ordered Ge$_{0.75}$Si$_{0.25}$ [R3m], +1% (0001) biaxial strain by rMS-RPBEl -> theoretical band gap 0.36 eV
Mg$_2$La$_2$Ag$_3$AuGa$_2$ [C2] by DFT-HSE06 -> theoretical band gap 0.00 eV
CuInSiS$_4$ [I$\bar{4}$], lattice parameters set to CuInSiSe$_4$ values by DD-RSH-CAM -> theoretical band gap 2.75 eV
YZnAs [P$\bar{6}$m2] by DFT-PBEsol -> theoretical band gap 0.00 eV